First-principles data

Formula; Space group; System; Theory; Remark; Result; measured
La2C2IBr; -; neutral Br-on-I antisite in a sheet, 24-atom cell; r2SCAN; -; vacuum work function 4.6 eV; -
chalcopyrite MgSiN2; I-42d; neutral Si-on-N antisite, 32-atom cell; r2SCAN; -; greatest distance moved by any host atom 0.506 Å; -
BiSbSe2Te; #160; -; PBE+D3(BJ); -; "elastic stiffness constant C13 26.32 GPa; elastic stiffness constant C33 47.75 GPa; elastic stiffness constant C44 33.13 GPa; Poisson's ratio (Voigt–Reuss–Hill average) 0.243"; -
SnSi5Ge6; #6; neutral Si antisite on the Ge site (Si_Ge) (site 6 of 6), vs. pure elements, 24 atoms/cell; SCAN; -; defect formation energy 0.0 eV; -
SiGeN2O; #4; -; B3LYP; -; calculated VBM–CBM gap 5.7 eV; -
Sn2F3I; Cmcm; (110) surface, 4.1 Å film; PBEsol; -; calculated minimum direct band gap 2.924 eV; -
CuAl5O8; #53; -; RPBE; doubtful: it includes the strain energy of another functional's geometry; ΔEf -2.4 eV atom⁻¹; -
TeSe2; #1; -; PBE; -; "crystallographic density Dx 5.251 g/cm3; ⟨dNN⟩ 2.516 Å; mean separation ⟨d⟩ between tellurium and its 2 closest neighbors 2.636 Å; mean separation ⟨d⟩ between selenium and its 2 closest neighbors 2.546 Å"; -
rock-salt ZrC; Fm-3m; neutral Zr interstitial, 32-atom cell; PBEsol; -; mean density of states in a window of roughly ±0.4 eV centred on EF 0.259 states/eV per atom; -
L10 NiPt; P4/mmm; -; PBE; -; "unit-cell edge length a 2.721 Å; lattice parameter c 3.623 Å"; -
In4GaAs2Sb3; R3m; -; MACE-MPA-0 (machine-learned potential); without LO-TO splitting; highest phonon wavenumber at q = 0 (without LO–TO splitting) 203 cm⁻¹; -
CdTe; -; (10-10)-oriented film, thickness: approx. 12 Å; PBEsol+D3(BJ); -; CBM depth below vacuum 4.2 eV; -
calcite-type FeBO3; -; neutral interstitial H (H_i), vs. pure elements, 40 atoms/cell; revPBE; doubtful: it includes the strain energy of another functional's geometry; defect formation energy 0.3 eV; -
SnGe2SeTe2; #8; neutral Ge antisite on the Sn site (Ge_Sn), 24-atom supercell; HSE06; -; "calculated max. energy gap near EF 0.764 eV; calculated gap between the highest occupied and lowest unoccupied levels 0.764 eV"; -
Co3Fe; #221; (1 1 1) slab, 6.0 Å thick; LDA; -; "mean density of states in a window of roughly ±0.2 eV centred on EF 1.106 states/eV per atom; spin polarisation of the electronic states near the Fermi level -50.25 %; largest on-site spin moment 2.544 μ_B"; -
ordered Ge0.125Si0.875; #160; P-on-Ge substitution (P_Ge), site fraction 1/4; PBEsol; -; substitution energy 0.1 eV; -
ordered Sn0.25Si0.125Ge0.625; #46; -; PBE; -; "crystallographic density Dx 4.938 g/cm3; ⟨dNN⟩ 2.532 Å; unit-cell edge length a 8.419 Å; lattice constant b 8.438 Å; lattice parameter c 11.90 Å; mean separation ⟨d⟩ between tin and its 4 closest neighbors 2.666 Å"; -
orthorhombic tridymite (SiO2); #20; (1 1 0) slab, 4.4 Å thick; HSE06@PBE; -; E_vac − E_VBM 9.7 eV; SiO2 (amorphous): ionisation energy 9.4 eV
GaVC2; #160; -; LDA; doubtful: it includes the strain energy of another functional's geometry; ΔEf 0.5 eV atom⁻¹; -
Sb2SeTe2; #160; ultrathin sheet, 3L; r2SCAN+D3(BJ); -; cleaving energy 0.4 J/m²; -
BiVS4; P-6m2; Cd substituting for Bi, 1 in 4; PBE+D3(BJ); -; substitution energy 0.2 eV; -
Ge5SiAsP5; -; sheet; r2SCAN; doubtful; CBM depth below vacuum 4.1 eV; -
HfTaSe3Te; #6; neutral Se-site vacancy (V_Se) (site 3 of 6), vs. pure elements, 24 atoms/cell; PBE+D3(BJ); -; defect formation energy 3.4 eV; -
cubic BaSnO3; #221; -; PBEsol; -; "calculated max. energy gap near EF 0.696 eV; calculated gap between the highest occupied and lowest unoccupied levels 0.696 eV"; band gap 3.1 eV (perovskite)